Computed values

[PBE0-D3(BJ)] the gas-phase reaction AlCl2(NiPr2) → AlCl2(NHiPr) + propene (remark: not checked against measurements): enthalpy of activation at 298 K (one step) = 280.3 kJ mol⁻¹, STS − S_reactants at 298 K and 1 bar, single step = 3 J/(mol K)
[HISS] Si dangling bond (backed by three O) with added Br near the interface of SiO2 on Si(001), a-SiO₂ side of interface 1, d = 3.1 Å (remark: one site in one model; shallow levels aren't counted; a lower structure may be missing): equilibrium charge state for any Fermi level position in the Si gap = 0.00 e
[r2SCAN meta-GGA] InGaZnO₄ with an amorphous structure, O vacancy (charge +1; the missing O was bonded to 1 In, 1 Ga and 1 Zn; nearest metals Ga at 1.7 Å, Zn at 2.1 Å, In at 2.4 Å, Zn at 3.0 Å and Ga at 3.5 Å) (remark: not checked against measurements; a learned potential made the glass; this form is never the stable one in HSE06): standard deviation of the full EPR spectrum due to In, Ga and H hyperfine splittings = 86.6 mT, standard deviation of the complete electron paramagnetic resonance line shape from hyperfine coupling to all indium, gallium and hydrogen nuclei but the single largest contributor = 21.4 mT, spin-density participation ratio normalised to a cell of about 170 atoms = 0.036
[scalar-relativistic ωB97M-V] isolated system of one neutral lithium atom and one neutral germanium atom, lowest-lying state found, classical elastic scattering, repulsive part of the interaction, vs. relative kinetic energy (remark: not checked against measurements): MTCS at 100 eV = 1.67 Å², MTCS at 300 eV = 0.852 Å², MTCS at 1000 eV = 0.335 Å², MTCS at 3000 eV = 0.127 Å²
[r²SCAN-D4/SMD//B3LYP-D4] the aqueous cleavage of the Si-Si bond of Si(OH)F-Si on an edge of a ten-atom cage cut from silicon and capped with H, as on a (100) face (a cluster model of silicon) by F⁻, 3 further explicit waters, etchant at 1 mol/L, associative path (remark: this method missed its lab check; no saddle was found, so a constrained structure stands in for it): free energy of the Si–Si cleavage transition state TS2 at 25 °C relative to the reactants at infinite separation = 19.6 kJ mol⁻¹
[B2GP-PLYP-D3(BJ)//ωB97X-D3(BJ)] gaseous PbOF⁺, singlet, cation of: fluorooxolead (remark: a ground state's spin is unsure): electronic energy of the triplet state with respect to the singlet state = -0.13 eV
[HSE06 (partly with r²SCAN force constants) + T-matrix and Boltzmann transport] alpha-Ga2O3 (R-3c), F on O's site, charge +1, no free-carrier scattering, 1e20 defects/cm³, averaged over directions (remark: the same calculation in r2SCAN missed its lab check on dopants that give free carriers; the defect's scattering is probably a little low): κph at T = 200 K = 23.7 W/mK, κph at T = 400 K = 10.3 W/mK, κph at T = 600 K = 6.80 W/mK
[r²SCAN+rVV10] Re(0001) bearing 1.0 terrace O per nm², etch step *ReO2 + *O → ReO3(g) (the Re is an adatom, and takes O from the terrace), 1.05 nm² supercell (remark: not checked against measurements; a higher saddle may lie on the way; the open-shell product is less sure): overall barrier including desorption (largest rise from any state to a later one) = 5.66 eV